compound  symmetry  case  method  calculated band-gap energy [eV]
rhombohedral CaSb2ZrO6  R3, No. 146  -  HSEsol  4.39
orthorhombic Ta3NbW2Ag2  Pmm2, No. 25  constrained to the Ta3NbW2Ru2 lattice  hybrid DFT (HSE06)  0.00